Calculated properties

SCAN gives nitrogen incorporated on the oxygen sublattice (site 2 of 8) in NbTa₂SbO₁₀ (space group Cm) (10% N substitution) a net spin moment of the cell of 1 μB and a largest spin moment on one atom of 0.586 μB. DFT-r2SCAN gives a neutral aluminum vacancy defect in AlBaBO₃F₂ (space group P6₃/m) (supercell size: 48 atoms) a net spin moment of the cell of 3 μB and a largest spin moment on one atom of 0.563 μB. r²SCAN+rVV10 predicts that barium incorporated on the yttrium sublattice (site 2 of 3) in monoclinic Y₂O₃ (space group C2/m) (1 of 12 replaced) has a net spin moment of the cell of 1 μB and a largest spin moment on one atom of 0.483 μB. r²SCAN+D3(BJ)-ATM predicts that a neutral native chlorine interstitial in KGeVCl₆ (space group P312) (supercell size: 27 atoms) has a net spin moment of the cell of 5 μB and a largest spin moment on one atom of 1.681 μB. MS0 predicts that titanium incorporated on the zinc sublattice in cubic spinel Ga₂ZnO₄ (25% Ti substitution) (remark: doubtful: the moment doesn't fit the electron count, so bands are partly filled on this k-mesh) has a net spin moment of the cell of 1.708 μB and a largest spin moment on one atom of 1.487 μB. DFT-r2SCAN gives zinc incorporated on the silver sublattice in AgCo₂GaF₈ (silver cobalt gallium fluoride) (space group Cmmm) (1 of 4 replaced) (remark: not the ground state) a net spin moment of the cell of 23 μB and a largest spin moment on one atom of 2.607 μB. r²SCAN+rVV10 predicts that Fe substituting for Cu in stannite Cu2ZnGeSe4 (space group I-42m) (1 in 8) (remark: doubtful: the moment doesn't fit the electron count, so bands are partly filled on this k-mesh) has a net spin moment of the cell of 3.322 μB and a largest spin moment on one atom of 3.076 μB. DFT-r2SCAN predicts that Mg substituting for Nb in rhombohedral KNbO3 (space group R3m) (14.3% Mg) has a net spin moment of the cell of 2.999 μB and a largest spin moment on one atom of 0.183 μB. DFT-r2SCAN predicts that bismuth incorporated on the tin sublattice in MgSnF₆ (magnesium tin fluoride) (space group R3̄) (1 of 4 replaced) has a net spin moment of the cell of 1 μB. DFT-r2SCAN gives Se substituting for F in Cs3SO4F (space group P-43m) (1 in 4) a net spin moment of the cell of 1 μB. DFT-PBEsol predicts that bismuth incorporated on the selenium sublattice (site 3 of 5) in ordered Cd₀.₈₇₅Zn₀.₁₂₅Se₀.₆₂₅Te₀.₃₇₅ (space group P3m1) (1 of 15 replaced) (remark: doubtful) has a net spin moment of the cell of 0.354 μB and a largest spin moment on one atom of 0.079 μB. DFT-PBEsol gives a neutral lanthanum vacancy defect in NaLaSe₂ (sodium lanthanum selenide) (space group R3̄m) (supercell size: 52 atoms) a net spin moment of the cell of 3 μB and a largest spin moment on one atom of 0.296 μB. rVV10 predicts that a neutral H vacancy (site 3 of 3) in MnC6N6H8O2 (space group C2/m) (46-atom cell) has a net spin moment of the cell of 11 μB and a largest spin moment on one atom of 4.295 μB. DFT-PBEsol predicts that antimony incorporated on the selenium sublattice (site 1 of 3) in Cs₂GeSe₃ (space group C2/m) (1 of 18 replaced) has a net spin moment of the cell of 1 μB and a largest spin moment on one atom of 0.317 μB. DFT-r2SCAN gives Ag substituting for Pd in PdSe2O5 (space group C2/c) (1 in 4) a net spin moment of the cell of 1 μB and a largest spin moment on one atom of 0.452 μB. DFT-HSE06 predicts that zinc incorporated on the tin sublattice in Fe₃Sn intermetallic (space group P6₃/mmc) (1 of 6 replaced) (remark: doubtful: the cells may differ in a second way, such as a distortion that only some of them made, so their differences needn't come from the stated change) has a net spin moment of the cell of 52.1 μB and a largest spin moment on one atom of 3.138 μB. DFT-r2SCAN predicts that a neutral tantalum vacancy defect in Ba₂FeTaO₆ (barium iron tantalum oxide) (space group Fm3̄m) (supercell size: 40 atoms) (remark: not the ground state) has a net spin moment of the cell of 15 μB and a largest spin moment on one atom of 3.809 μB. r²SCAN0 predicts that selenium incorporated on the ruthenium sublattice in B20 RuGe (1 of 16 replaced) (remark: doubtful) has a net spin moment of the cell of 0.250 μB and a largest spin moment on one atom of 0.243 μB. DFT-PBEsol gives Ge substituting for N in wurtzite AlN (space group P63mc) (1 in 24) a net spin moment of the cell of 1 μB and a largest spin moment on one atom of 0.170 μB. DFT-HSE06 predicts that Nb substituting for Te in Fr4TeO5 (space group I4) (1 in 4) has a net spin moment of the cell of 1 μB. LDA+U predicts that tungsten incorporated on the molybdenum sublattice in CaMo₂O₄ (calcium molybdenum oxide) (space group Imma) (1 of 8 replaced) has a net spin moment of the cell of 0.088 μB and a largest spin moment on one atom of 1.522 μB. DFT-r2SCAN gives nickel incorporated on the silicon sublattice in wurtz-stannite Cu₂MgSiS₄ (1 of 4 replaced) (remark: doubtful: the moment doesn't fit the electron count, so bands are partly filled on this k-mesh) a net spin moment of the cell of 2.109 μB and a largest spin moment on one atom of 1.292 μB. DFT-HSE06 predicts that indium incorporated on the niobium sublattice in FeNbF₆ (iron niobium fluoride) (space group Fm3̄m) (1 of 4 replaced) has a net spin moment of the cell of 14 μB and a largest spin moment on one atom of 3.798 μB. DFT-PBEsol gives palladium incorporated on the zinc sublattice in LiNbO3-type SnZnO₃ (1 of 8 replaced) a net spin moment of the cell of 1.926 μB and a largest spin moment on one atom of 1.158 μB.